{"compound": "AgBiBr4", "space_group": "P2/m", "method": "a search for hops corrected in HSE06 (with a learned potential, which alone relaxed some or all structures)", "migration barrier for Br by vacancies along the easiest path, by HSE06 [eV]": 0.17}